First-principles data

According to DFT-r2SCAN, FeRhPd6 [P4/mmm, tetragonal] has a states at the Fermi level per eV per atom of its element (Fe 3d) of 0.74, a states at the Fermi level per eV per atom of its element (Rh 4d) of 2.01 and a states at the Fermi level per eV per atom of its element (Pd 4d) of 0.70.
At the DFT-r2SCAN level, La8CoRuPt2 [P2/m, monoclinic] shows a states at the Fermi level per eV per atom of its element (La 5d) of 0.84, a states at the Fermi level per eV per atom of its element (La 4f) of 0.078, a states at the Fermi level per eV per atom of its element (Co 3d) of 0.21, a states at the Fermi level per eV per atom of its element (Ru 4d) of 0.13 and a states at the Fermi level per eV per atom of its element (Pt 5d) of 0.080.
According to DFT-r2SCAN, CaFeCoSi2 [I-4m2, tetragonal] has a states at the Fermi level per eV per atom of its element (Ca 3d) of 0.24, a states at the Fermi level per eV per atom of its element (Fe 3d) of 1.09, a states at the Fermi level per eV per atom of its element (Co 3d) of 0.55 and a states at the Fermi level per eV per atom of its element (Si 3p) of 0.17.
According to r²SCAN+rVV10, Bi3Te4 [R-3m, rhombohedral] has a states at the Fermi level per eV per atom of its element (Bi 6s) of 0.012, a states at the Fermi level per eV per atom of its element (Bi 6p) of 0.70, a states at the Fermi level per eV per atom of its element (Te 5s) of 0.054 and a states at the Fermi level per eV per atom of its element (Te 5p) of 0.21.
At the DFT-r2SCAN level, FePtAl [Cmcm] shows a states at the Fermi level per eV per atom of its element (Fe 3d) of 0.58, a states at the Fermi level per eV per atom of its element (Pt 5d) of 0.17 and a states at the Fermi level per eV per atom of its element (Al 3p) of 0.19.
According to DFT-r2SCAN, Na2SrLaF8 [I-4m2] has a states at the Fermi level per eV per atom of its element (Sr 4d) of 0.019, a states at the Fermi level per eV per atom of its element (La 5d) of 0.010, a states at the Fermi level per eV per atom of its element (La 4f) of 0.027 and a states at the Fermi level per eV per atom of its element (F 2p) of 1.08.
At the r²SCAN+rVV10 level, CuGeTe4 [C2/m] shows a states at the Fermi level per eV per atom of its element (Cu 3d) of 0.21, a states at the Fermi level per eV per atom of its element (Ge 4s) of 0.12, a states at the Fermi level per eV per atom of its element (Ge 4p) of 0.17, a states at the Fermi level per eV per atom of its element (Te 5s) of 0.022 and a states at the Fermi level per eV per atom of its element (Te 5p) of 0.63.
According to DFT-r2SCAN, Tc3Pd [P6_3/mmc, hexagonal] has a states at the Fermi level per eV per atom of its element (Tc 4d) of 0.42 and a states at the Fermi level per eV per atom of its element (Pd 4d) of 0.11.
At the DFT-r2SCAN level, Ho4RhCd [F-43m] shows a states at the Fermi level per eV per atom of its element (Ho 5d) of 0.93, a states at the Fermi level per eV per atom of its element (Rh 4d) of 0.19 and a states at the Fermi level per eV per atom of its element (Cd 4d) of 0.017.
According to r²SCAN+rVV10, Y3Ru2 [I4/mmm, tetragonal] has a states at the Fermi level per eV per atom of its element (Y 4d) of 0.38 and a states at the Fermi level per eV per atom of its element (Ru 4d) of 0.29.
At the DFT-r2SCAN level, TiPt2Al2 [Pmmn, orthorhombic] shows a states at the Fermi level per eV per atom of its element (Ti 3d) of 1.00, a states at the Fermi level per eV per atom of its element (Pt 5d) of 0.24 and a states at the Fermi level per eV per atom of its element (Al 3p) of 0.28.
According to DFT-r2SCAN, V2Ni3Ir4 [C2/m, monoclinic] has a states at the Fermi level per eV per atom of its element (V 3d) of 0.92, a states at the Fermi level per eV per atom of its element (Ni 3d) of 1.01 and a states at the Fermi level per eV per atom of its element (Ir 5d) of 0.70.